[ωB97X-D3(BJ)] the transition state of the gas-phase ligand exchange RuOF4 + Al(CH3)2Cl → RuOClF3 + Al(CH3)2F, singlet path, step 1 of 2: d(Al–F) for the bond formed by the reaction = 2.05 angstrom, Mayer bond order of the Al–F bond formed in the reaction = 0.24
[ωB97X-D3(BJ)] the reactant complex of the gas-phase ligand exchange Ta(CH3)F4 + Al(CH3)3 → Ta(CH3)2F3 + Al(CH3)2F, singlet: d(Al–F) for the bond formed by the reaction = 2.04 angstrom, Mayer bond order of the Al–F bond formed in the reaction = 0.26